{"formula": "gaseous AuBr", "case": "name: gold monobromide", "xc": "CCSD(T)//ωB97X-D3(BJ)", "adiabatic EA [eV]": 2.15}